First-principles data

- trivalent Si center back-bonded to two Si atoms and one O atom near the interface of Si(001)/SiO2/Al2O3, 0.5 Å into the Si from interface 1, the upper (001) face of Si against SiO2, total charge 0, reaction: Si• + H2 → Si-H + H: RPBE (remark: one path at one site in one model; the same calculation in HSE06 missed its lab check) asymptotic reaction energy (separated reactants to separated products) 1.13 eV
- clean Rh(111), surface Rh atom (bonded to 9 Rh, and to C of the adsorbate; 0.1 Å above the adsorbate-free surface's top heavy atom; one of 2 alike) beside the adsorbed product of the step Ni(CO)4 → Ni(CO)3* + CO*, coverage = 1.01/nm2: r2SCAN+rVV10 (remark: the product may have lower forms) length of the shortest rhodium–rhodium bond 2.62 angstrom, largest bonded Rh–Rh distance 2.73 angstrom, Rh(surface)-C(adsorbate) bond distance 2.06 angstrom
- surface reaction CH2CC_ads → CHCC_ads + H_ads on CoSi2(110), Co/Si termination: optB88-vdW//rev-vdW-DF2 (remark: not checked against measurements) surface reaction energy ΔE, each adsorbate in its own cell 0.11 eV
- CdSe in P63mc, Mg on Cd's site at the I2 stacking fault on (0001), charge 0: r2SCAN (VASP) (remark: not checked against measurements) E_seg at the site nearest the fault plane, negative for binding 0.006 eV, segregation energy at the lowest-energy site near the fault (negative = bound) 0.002 eV
- gallium nitride (GaN), N_{i}-H_{i} complex, net magnetization 0 μB (q = +2), 1 μB (q = +1): r²SCAN (remark: a lower electronic state was found; the pair isn't bound at some charges; one charge would lose its carrier to a band; such values missed their lab check) structural relaxation energy of the q = +2 state from the atomic positions of the q = +1 state 0.48 eV, electron–phonon coupling strength (Huang–Rhys factor) in charge state +2, from the geometry of charge state +1 13, effective harmonic phonon energy of the q = +2 potential energy curve in the +2/+1 configuration coordinate diagram 30 meV, structural relaxation energy of the q = +1 state from the atomic positions of the q = +2 state 0.76 eV, electron–phonon coupling strength (Huang–Rhys factor) in charge state +1, from the geometry of charge state +2 17, effective harmonic phonon energy of the q = +1 potential energy curve in the +2/+1 configuration coordinate diagram 39 meV
- defect complex of Al_In and F near the interface of amorphous HfO2 on amorphous In2O3, distance from interface 1 into the amorphous In2O3: 3.0 Å: HISS (remark: one site in one model; not checked against measurements) dissociation energy for release of a free F atom, defect charge q = +1 in both initial and final states 4.03 eV, dissociation energy for release of a free F atom, defect charge q = 0 in both initial and final states 2.92 eV, dissociation energy for release of a free F atom, E_F = E_VBM of a-In2O3 1.30 eV, binding energy of F relative to a free F atom (positive if bound), Fermi level at midgap of amorphous In2O3 2.78 eV
- bulk diffusion of O in Ru: rev-vdW-DF2 (remark: the same calculation in r2SCAN missed its lab check) relative energy of substitutional O, referenced to the most stable O state there 0.30 eV, interstitial oxygen energy relative to the most stable oxygen state there 0.00 eV
- Si vacancy near the interface of an Al2O3 layer on 4H-SiC(0001), depth 5.9 Å in 4H-SiC from interface 1, Si-face (0001) 4H-SiC/Al2O3, 4-fold C-coordinated site: HISS (remark: one site in one model; the defect moves or rebonds away from this site; the same calculation in HSE06 missed its lab check) ε(+2/+1) − E_VBM, 4H-SiC 1.56 eV, ε(+1/0) − E_VBM, 4H-SiC 2.33 eV, ε(0/-1) − E_VBM, 4H-SiC 1.98 eV
- reaction [Ga(H2O)6]³⁺ + C8H4O4²⁻ ⇌ [Ga(C8H4O4)(H2O)4]⁺ + 2 H2O in aqueous solution, ligand, in any protonation state: phthalate: LC-ωPBE-D3(BJ)/SMD//B3LYP-D4 with no outer waters (remark: the same calculation in ωB97M-V/SMD missed its lab check; the method's mean absolute error on like measurements is 10.4 log units) log10 K_assoc at T = 25 °C 21.8
- cubic diamond (carbon), Mg_{C}-Ge_{C} complex, charge +1, spin 1/2, about Cs symmetry, nucleus: C with 4 C at 1.49 to 1.54 Å, 2.42 Å from the atom with the most spin: r2SCAN on HSE06 geometries (remark: in a test radical the isotropic part was over 25% off the all-electron value) isotropic ¹³C hyperfine coupling constant 6.38 MHz, ¹³C anisotropic hyperfine parameter b (A∥ = a + 2b) 2.34 MHz
- ZrN in Fm-3m, dissolved Os, rich limits set by the pure elements or spontaneous vacancies, ignoring other compounds: RPBE on r2SCAN geometries (remark: not checked against measurements) equilibrium activation energy for diffusion by the interstitial mechanism, relative to its most stable site (Zr-rich limit) 5.31 eV, equilibrium activation energy for diffusion by the interstitial mechanism, relative to its most stable site (N-rich limit) 6.48 eV
- hydroxylated hexagonal La2O3(0001) (10.0 OH/nm²), Al atom (in AlClHO; bonded to O and Cl, and to 2 O of the surface) of the adsorbed product of the step O-AlMeCl* + H2O → O-AlCl(OH)* + CH4 (earlier: AlMe2Cl monomer binds at O-H and loses Me as CH4), coverage = 0.83/nm2: r2SCAN ΔSCF on r2SCAN+rVV10 geometries (remark: not checked against measurements; one of several forms of this termination; the surface is metastable, as it has a lower form; the product may have lower forms) initial-state term of the Al 2p3/2 core-level shift versus Al with 2 C and Cl neighbours in AlMe2Cl vapour -1.95 eV
- SiCl2F2* → SiClF2* + Cl* on the Ni/Si-terminated NiSi(010) surface (lattice parameters b < a < c): harmonic transition-state theory on rev-vdW-DF2 (remark: this method missed its lab check on barriers) log10 of the forward rate constant in s⁻¹ at 200 °C 7.8, log10 of the forward rate constant in s⁻¹ at 300 °C 8.5, log10 of the forward rate constant in s⁻¹ at 400 °C 9.1, log₁₀(k_−1/s⁻¹), reverse step, per site with θ = 1 for each reacting adsorbate, T = 300 °C -0.6, log₁₀ of the surface reaction probability per collision from the gas phase at 300 °C -5.1
- rutile tin dioxide in No. 136, point defect S_{O}, charge +1, spin 1/2, about C2v symmetry, nucleus: Sn with 5 O at 1.91 to 2.08 Å and 1 S at 2.36 Å, 2.36 Å from the atom with the most spin: HSE (remark: this charge is never the stable one; the isotropic part lacks core polarization) isotropic component of the tin-119 hyperfine tensor 110 MHz, anisotropic ¹¹⁹Sn hyperfine coupling constant b (A∥ = a + 2b) 3.96 MHz
- Ni(CH2CHCH2)Cp adsorbed on Ni-terminated δ-Ni2Si(100) (axes b < a < c) precovered with 5.7 CH3 per nm², slab area 1.05 × 10⁻¹⁴ cm² per cell: optB88-vdW//rev-vdW-DF2 (remark: the same calculation in rev-vdW-DF2 missed its lab check on clean surfaces; it binds differently on the clean surface) adsorption energy difference from the bare surface (positive if weaker) 2.23 eV
- amorphous oxide with a metal composition of In:Ga:Zn = 1:3:2, In atom (bonded to 6 O; 2.72 Å from the defect) at an O vacancy (charge +2; the missing O was bonded to 1 In, 2 Ga and 1 Zn; nearest metals In at 2.0 Å, Ga at 2.3 Å, Zn at 2.4 Å, Ga at 2.4 Å and In at 2.7 Å): HSE06 on r2SCAN geometries (remark: such values missed their lab check, which had only other elements; a learned potential made the glass; includes a lasting rearrangement of the glass) ¹¹⁵In C_Q 307 MHz